DFT results

According to MACE-MPA-0 (machine-learned potential), triclinic MnAsSe2S2 (#2) (remark: doubtful: it includes the strain energy of another functional's geometry) has an energy of mixing from MnAsSe4 and MnAsS4 in the C2/m structure of -3.927 meV/atom.
At the r2SCAN+D4 level, a two-dimensional structure of monoclinic CuSO4 (#11) (1L nanosheet) (remark: not the ground state) shows a calculated band gap of 1.20 eV.
According to DFT-r2SCAN, a (11-20)-oriented trigonal ordered In0.5Al0.5Sb0.5As0.5 surface (#156) (thickness t = 8.6 Å) has an ionization potential of 5.31 eV.
At the DFT-PBEsol level, a (010)-oriented orthorhombic intermetallic VPd5 surface (#65) (thickness t = 11.4 Å) shows a surface energy of 1.69 J/m².